Computed values

Experimentally, InS (Pnnm) has a formation enthalpy of -138.1 kJ/mol (298.15 K). indium monosulfide (InS) (I4/mmm) was studied in r2SCAN, where its formation energy equals -0.67 eV/atom.
Within r2SCAN+rVV10, Cu2ZnSnTe2Se2 (Fmm2) is found to have a formation energy of -0.33 eV/atom.
La11In8Ga12VO48 (C2) was studied in r2SCANh, where its formation energy equals -2.68 eV/atom.
Within r2SCAN, ScMnPt2 (I4/mmm) is found to have a formation energy of -1.01 eV/atom.